Al7Ag3 (space group C2/m, monoclinic) by EAM (force field) => bulk modulus 101 GPa
Au4SrBa (space group P6/mmm, hexagonal) by PET-OMat-S (machine-learned potential) => bulk modulus 46 GPa
Zn4Mg2Se4STe (space group Cm, monoclinic) by MACE-MPA-0 (machine-learned potential) => bulk modulus 49 GPa
B5P2AsSb2 (space group Imm2, orthorhombic) by GGA-PBEsol => bulk modulus 134 GPa
Al2In2PSb3 (space group Cmm2, orthorhombic) by GGA-PBEsol => bulk modulus 53 GPa
AlCoRuZr (space group Imm2, orthorhombic) by GGA-PBEsol => bulk modulus 196 GPa
Mg2CdZnS3Te (space group Pm) by GGA-PBEsol => bulk modulus 56 GPa
Ti2MnFe (space group P4/mmm) by r²SCAN (remark: doubtful) => bulk modulus 39 GPa
Sn4Zn4PNAs6 (space group P1, triclinic) by PET-OMat-S (machine-learned potential) => bulk modulus 58 GPa
Li2RbF3 (space group I4/mmm, tetragonal) by PET-MAD-S 1.6 (machine-learned potential) => bulk modulus 51 GPa
Pt3Ag5Ta (space group Imm2, orthorhombic) by PET-OMAD-S (machine-learned potential) => bulk modulus 160 GPa
S (space group C2/c, monoclinic) by r2SCAN+D3(BJ) => bulk modulus 15 GPa [experimental value: S (orthorhombic, Fddd): bulk modulus = 7.61 GPa]
Al2SiTe (space group I-42d) by PET-OMAD-S (machine-learned potential) => bulk modulus 54 GPa
NiRh2Mg (space group I-4m2, tetragonal) by SevenNet-l3i5 (machine-learned potential) => bulk modulus 187 GPa
Ti3WRu4 (space group R-3m) by GGA-PBEsol => bulk modulus 254 GPa
CuCaBaN (space group Cmcm, orthorhombic) by PET-OMat-S (machine-learned potential) => bulk modulus 40 GPa
CoMgIn3 (space group Pm-3m) by PET-OMat-S (machine-learned potential) => bulk modulus 52 GPa
BeLiAs (space group P63mc, hexagonal) by MACE-MPA-0 (machine-learned potential) => bulk modulus 79 GPa
Ti2TaBa3O9 (space group P-3m1, trigonal) by SevenNet-0 (machine-learned potential) => bulk modulus 146 GPa
MnPdLaGe2 (space group I-4m2, tetragonal) by GGA-PBEsol => bulk modulus 107 GPa
Nb2Ru2CN (space group Imma) by r²SCAN => bulk modulus 296 GPa
K2LiRhH6 (space group Fm-3m) by DFT-LDA => bulk modulus 37 GPa
Ni4Pt3PdFe6 (space group P1, triclinic) by EAM (force field) => bulk modulus 176 GPa
Ga3Al2N2P3 (space group Cm) by GGA-PBEsol => bulk modulus 112 GPa